First-principles data

GGA-PBEsol run on SrPd₂B₂ (Fddd) finished: heat of formation = -0.25 eV atom⁻¹
GGA-PBEsol run on Fe₂Si (P4/mmm), opposite spins on successive (110) layers finished: V/N = 10.3 Å³ per atom
MACE-MPA-0 (machine-learned potential) run on BaZnC₂O₆ (R3̄m) finished: V/N = 13.0 Å³ per atom
HSE06+BSE run on In₂ZrCl₆ (P3̄m1) finished: binding energy of the lowest zero-momentum exciton = 0.749 eV, n at 589 nm including e–h interaction = 2.353
PET-MAD-S 1.6 (machine-learned potential) run on BiSbSe₃ (P2₁/m) finished: V/N = 30.6 Å³ per atom
GGA-PBEsol run on TaNbO₅ (Pm), under biaxial strain of +1.6% in the (001) plane finished: V/N = 14.1 Å³ per atom
RPA@PBEsol run on V6NO (R-3) (remark: doubtful: it includes the strain energy of another functional's geometry) finished: heat of formation = -0.82 eV atom⁻¹
DFT-LDA run on BaMnAl₆ (P4/mmm) finished: magnetic moment = 0.30 μB per atom
GGA-PBEsol run on NbMnCoPt (Pmmm) (remark: doubtful) finished: E_MAE (easy axis > 0) = -0.114 meV per atom
GGA-PBEsol run on TaNi₄ (R3̄m) finished: magnetic moment = 0.30 μB per atom
r²SCAN run on Cr₃Fe (Pm3̄n) (remark: doubtful) finished: calculated band-gap energy = 0.00 eV
r²SCAN+D4 run on C₅H₅FIN (P2₁/m) (remark: doubtful) finished: m_h* (harmonic average over directions) = 2.433 m_0
rVV10 run on C₆H₁₆O₁₄ (P1̄), under biaxial strain of -1.5% in the (001) plane finished: unit-cell parameter a = 6.044 angstrom, unit cell dimension b = 6.839 angstrom, unit-cell parameter c = 7.298 angstrom, ρ = 2.000 g/cm³, average nearest-neighbor distance = 1.063 angstrom, minimum first-shell distance around H = 0.984 angstrom
r²SCAN run on La₂ScGaO₆ (C2/m) finished: m_h* (harmonic average over directions) = 1.258 m_0
PBEsol+D3(BJ) run on CsRbH₂ (P4/mmm) finished: heat of formation = -0.40 eV atom⁻¹
PET-MAD-S 1.6 (machine-learned potential) run on Ag₉Li (Pmmm) finished: bulk modulus B = 78 GPa